DFT results

[WC] tetragonal Al₂Co₄TaTi [P4/mmm] (remark: doubtful: it includes the strain energy of another functional's geometry): ΔE_f = -0.57 eV per atom